Computed values

NbO6Sr2Ti (space group I4/m, tetragonal) by optPBE-vdW → volume 12.8 Å³/atom
Ni8Ga (space group I4/mmm) by DFT-PBEsol → elastic constant C13 181.8 GPa, elastic constant C33 298.5 GPa, elastic constant C44 134.3 GPa, largest spin moment on one atom 0.437 μB, Poisson's ratio (Hill average) 0.311, longitudinal speed of sound in a polycrystal 6.091 km/s
Cd5Se7Zn2 (space group R3m, rhombohedral), +1.5% biaxial strain in the (0001) plane by hybrid DFT (HSE06) → computed band gap 1.55 eV
Al3As2GaP2 (space group Amm2, orthorhombic), -1.6% biaxial strain in the (010) plane by hybrid DFT (HSE06) → lattice constant a 3.882 Å, lattice constant b 7.965 Å, lattice constant c 10.97 Å, density 3.549 g/cm³, mean distance to the nearest neighbour 2.380 Å, shortest distance from Ga to its first shell of neighbours 2.366 Å